monoclinic HfO2 in P21/c, Sn on Hf's site next to Sr on Hf's site, charge -1, spin 1/2, about C1 symmetry, nucleus: Sn with 6 O at 1.99 to 2.14 Å, part of the defect, 2.78 Å from the atom with the most spin by PBEsol on HSE06 geometries (remark: this charge is never the stable one; the isotropic part lacks core polarization) => isotropic component of the tin-119 hyperfine tensor 101 MHz, anisotropic ¹¹⁹Sn hyperfine coupling constant b (A∥ = a + 2b) 3.05 MHz
rutile SnO₂ in P4₂/mnm, tetragonal, Co-for-Sn substitution, charge -1, spin 2, about D2h symmetry, nucleus: Sn with 6 O at 2.03 to 2.09 Å, 3.68 Å from the atom with the most spin, mean of 4 alike by PBEsol on HSE06 geometries (remark: the isotropic part lacks core polarization) => isotropic component of the tin-119 hyperfine tensor -11.8 MHz, anisotropic ¹¹⁹Sn hyperfine coupling constant b (A∥ = a + 2b) -1.20 MHz